Simulation summary

With PBEsol, we obtain for Ag2ScInBr6 (space group R3) (remark: doubtful) an electron effective mass of 1.10 electron masses.
Calculations on TaNbCN (space group Pmm2) with r2SCAN yield a density of states within about 0.2 eV of the Fermi level of 0.521 states/eV per atom, a mean Fermi velocity of 3.840 10⁵ m/s, a Drude plasma energy (mean over directions) of 4.592 eV and a resistivity times mean free path, ρλ (mean over directions) of 10.19 10⁻¹⁶ Ω m².
With r2SCAN, we obtain for YPdP (space group P63/mmc) (+2% equibiaxial strain in (0001)) (remark: doubtful: the average over energy may be far from the value at the Fermi level itself, and can even change the other way) a density of states within about 0.2 eV of the Fermi level of 0.304 states/eV per atom.
With r2SCAN, we obtain for Ba2Al7Ge (space group P-4m2) a formation energy of -0.3 eV per atom.
Calculations on ZnSbO2I (space group P21/m) with r2SCAN0 yield a calculated smallest direct gap of 4.226 eV.
With PBEsol, we obtain for baddeleyite-type TaNO (under biaxial strain of +1.6% in the (010) plane, other dimensions fixed) an energy relative to the unstrained cell of 10.53 meV/atom and a mean in-plane stress, positive in tension of 9.644 GPa.
Calculations on Hf4CN2 (space group I-4m2) with PET-MAD-S 1.6 (machine-learned potential) yield a volume of 14 Å³ per atom.
Calculations on CaNiSn (space group P4/nmm) (in the unit cell of CaNiGe) with HSE06 yield a density of states within about 0.2 eV of the Fermi level of 0.485 states/eV per atom.
With AM05, we obtain for BaCaOS (space group P63mc) a calculated band gap of 3.4 eV.
With B3PW91, we obtain for RbCdInBr6 (space group P312) a calculated smallest direct gap of 4.180 eV.
With HSE06, we obtain for TaRh5 (space group Cmmm) a lowest optical phonon at the zone centre (negative if imaginary) of 128.4 cm⁻¹.
With r2SCAN, we obtain for Ni4AuCuSn2 (space group Amm2) a lattice constant a of 4.318 Å, a lattice constant b of 5.661 Å, a lattice constant c of 9.017 Å, a density of 11.04 g/cm³ and a mean distance to the nearest neighbour of 2.576 Å.